Calculated properties

Compound & Space group & Case & Theory & Remark & Elastic strain energy per atom at an average linear strain of 12% [meV per atom] & Elastic strain energy per atom at an average linear strain of 14% [meV per atom] & Elastic strain energy per atom at an average linear strain of 16% [meV per atom] & Elastic strain energy per atom at an average linear strain of 18% [meV per atom] & Elastic strain energy per atom at an average linear strain of 20% [meV per atom] \\
\hline
scandium trialuminide & #221 & L1_2 structure, under hydrostatic tension & DFT-r2SCAN & past the first instability in r2SCAN & 451.0 & 576.2 & 706.7 & 840.8 & 977.0 \\